Calculated properties

Si(110) with a monolayer of H (one on each outermost Si atom), etch step (*Si)(*SiH)2SiH + HF(g) + NH3(g) → (*Si)(*SiH)2SiF + H2(g) + NH3(g) (HF replacing H, with NH3 as the proton's relay), simulation box with 1.25 nm² in-plane area / HSE06-D3(BJ)//r2SCAN+rVV10 (remark: r2SCAN+rVV10 missed its lab check on barriers) / Ea (from the adsorbed state) 0.95 eV / transition-state energy minus the sum of the isolated reactant energies 0.10 eV / energy barrier for the back reaction from the adsorbed product complex 1.16 eV
α-quartz SiO2(0001) with a geminal silanol density of 9.7 nm⁻², etch step (*O)SiCl3 + HF(g) → *OH + SiCl3F(g) (HF breaking the last Si-O back bond; once the site has reacted with 1 HCl), simulation box with 1.44 nm² in-plane area / HSE06-D3(BJ)//r2SCAN+rVV10 (remark: r2SCAN+rVV10 missed its lab check on barriers; a higher saddle may lie on the way) / Ea (from the adsorbed state) 1.44 eV / transition-state energy minus the sum of the isolated reactant energies 1.03 eV / energy barrier for the back reaction from the adsorbed product complex 1.90 eV